At the PET-OMat-S (machine-learned potential) level, IrPtNiSi₃ (R3m) shows an elastic modulus C44 of 43.99 GPa, an isotropic Poisson ratio (VRH) of 0.413, a polycrystalline longitudinal elastic wave velocity vl of 4.217 km s⁻¹, a transverse elastic wave velocity in the polycrystal of 1.619 km s⁻¹ and a Debye temperature ΘD from the average sound velocity of 220.9 K.